First-principles data

With r2SCAN+rVV10, we obtain for MgHgS2 (space group P-4m2) a computed band gap of 1.50 eV. With optB86b-vdW, we obtain for Bi4 Pt3 Te2 (space group P31m, No. 157) a density of 11.65 g/cm³, a formation energy with respect to competing phases of 19 meV atom⁻¹ and a density of states at the Fermi level of 0.42 per eV per atom. With r2SCAN, we obtain for Cu2ZnSiSe2S2 (space group C2) a density of 4.72 g/cm³, a formation energy with respect to competing phases of 9 meV atom⁻¹ and an E_coh per atom of 3.69 eV per atom. Calculations on Co4 Fe1 Mn3 (space group P4/mmm, No. 123) (face: (1 1 0)) with r2SCAN yield a (110) surface energy (lowest-energy termination) of 2.45 J/m^2. With r2SCAN, we obtain for Fe1 Ni1 (space group Fd-3m, No. 227) a formation enthalpy of -0.01 eV per atom. Calculations on Pt2 Sn3 (space group P6_3/mmc, No. 194) with r2SCAN yield a computed band gap of 0.00 eV. Calculations on Cd11 Hg12 O24 Ti1 (space group C2/m, No. 12) with r2SCAN yield a compression modulus of 93 GPa. Calculations on Cu2ZnSnSeS3 (space group Cm) with HSE06 yield a computed direct band gap of 1.00 eV and a computed Eg (with SOC) of 0.99 eV.